DFT results

- monoclinic Sc₃Ga₅O₁₂ (scandium gallium oxide) (Pm): r²SCAN formation enthalpy -2.74 eV/atom
- tetragonal Nb₂O₅ (niobium oxide) (I4₁/amd): r2SCAN with independent particles and HSE06's gap, at 589 nm birefringence at 589 nm (if below the direct band gap) 0.220, index of refraction at λ = 589 nm (if hν is below the direct bandgap) 2.37
- cubic PdSb₃As₃P (Pm3̄m): DFT-LDA density 7.24 g cm⁻³, total DOS at the Fermi energy 0.50 per eV per atom
- hexagonal Mg₂PtSi (magnesium platinum silicide) (P6₃/mmc): r²SCAN formation enthalpy -0.67 eV/atom
- rhombohedral NaBO₂ (R3̄c): GGA-PBEsol density 2.51 g cm⁻³; vs experiment: density = 2.464 g/cm³ (hexagonal)
- orthorhombic K₂SO₄ (Fddd): r²SCAN density 2.46 g cm⁻³, E_compound − E_competing phases 41 meV/atom, cohesive energy (E_coh) 4.29 eV/atom; vs experiment: K2SO4 (arcanite, Pnma): density = 2.66 g/cm³ (298 K)
- triclinic Na₆P₂O₅S₃ (P1): r2SCAN+rVV10 formation enthalpy -1.89 eV/atom
- LiScB2C2 (P-3m1): r²SCAN volume 8.4 Å^3/atom
- hexagonal PdRa₃NH₃ (P6₃/m): r²SCAN density 7.21 g cm⁻³, E_compound − E_competing phases 85 meV/atom, cohesive energy (E_coh) 3.00 eV/atom
- triclinic InRbSi₂S₆ (P1): r2SCAN+rVV10 magnetic moment per atom 0.00 μB per atom
- hexagonal La-Cu-Al compound LaCu₂Al₃ (P6/mmm): GGA-PBEsol e-ph-limited resistivity at 300 K, minimised over current direction 17.90 μΩ cm, electrical resistivity anisotropy ratio (max/min) 1.01, phonon-limited electrical resistivity at 77 K from the Ziman formula 3.01 μΩ cm, temperature coefficient of the phonon-limited resistivity at 300 K 0.36 % per K, Drude transport lifetime τ_tr at T = 300 K 14.1 fs, DFT-PBEsol intraband plasma frequency 4.38 eV
- orthorhombic LiAlS₂ (lithium aluminum sulfide) (Pna2₁): HSE calculated band gap E_g 5.33 eV
- PbSb2Te4 (R-3m): r2SCAN+rVV10, an upper bound potential well depth ΔE of the polar state 0.0 meV/atom, energy barrier for polarization reversal 0.0 meV/atom
- tetragonal ThPd₂Si₂ (thorium palladium silicide) (I4/mmm), (103) surface plane: GGA-PBEsol work function Φ 4.00 eV
- trigonal Sc₂CF₂ (P3̄m1): r²SCAN ε_∞ 6.41, minimum optical vibrational frequency 183 1/cm, maximum zone-center phonon frequency with LO-TO splitting 707 1/cm, largest principal refractive index 2.82, maximum principal value of the scandium Born effective charge tensor 4.14 e
- ZrRuP (Pnma): r²SCAN formation enthalpy -1.22 eV/atom
- hexagonal BaMo₂N₄ (barium molybdenum nitride) (P6̄2c): r²SCAN calculated band gap E_g 0.00 eV
- triclinic Hg₂P₂Se₆ (P1̄): r2SCAN+rVV10 static ε_r 14.3
- ScCoSn (Pnma): r²SCAN magnetic polarization J 0.00 T, modulus of the electron spin polarization P(E_F) 0.0 %, FM stabilisation energy against the most favourable competing order -63.9 meV per magnetic atom
- double perovskite InNaRb₂F₆: the Bethe-Salpeter equation (on r2SCAN's bands) Bethe-Salpeter binding energy E_b of the first singlet exciton 2.104 eV, splitting between the lowest singlet and the lowest bright exciton 398 meV, first bright exciton's total oscillator strength 5.93 per nm³, polarization-maximized oscillator strength of the lowest bright excitonic transition 5.9 per nm³, exciton singlet–triplet splitting 565.6 meV
- monoclinic Ga₃Sr₄GeN₂ (Pm): r2SCAN+rVV10 signed spin polarisation of the current (majority +, minority −) 0.0 %, RMS Fermi velocity v_F,rms 3.43 10⁵ m/s, min. plasma freq. over all directions 0.45 eV, ρλ product 36.2 10⁻¹⁶ Ω m², ρλ figure of merit along the optimum axis 14.1 10⁻¹⁶ Ω m², ρ_0λ along the worst transport axis 414.8 10⁻¹⁶ Ω m²
- orthorhombic Zn₂Mg₂TeSe₃ (Amm2): r2SCAN+rVV10 volume 25.8 Å^3/atom
- orthorhombic BaTb₂MgO₅ (barium terbium magnesium oxide) (Immm): PBEsol, quasi-harmonic to first order direction-averaged linear CTE at 300 K from PBEsol 13.2 ×10⁻⁶ K⁻¹, average linear thermal expansion coefficient from 300 to 1000 K calculated with PBEsol 14.5 ×10⁻⁶ K⁻¹, PBEsol Grüneisen parameter γ at 300 K 2.11, PBEsol thermal pressure coefficient at 300 K 5.27 MPa/K
- tetragonal GaAsO₄ (I4̄): r²SCAN density 3.57 g cm⁻³, E_compound − E_competing phases 15 meV/atom, cohesive energy (E_coh) 4.48 eV/atom; vs experiment: GaAsO4 (hexagonal, P3121): density = 4.2 g/cm³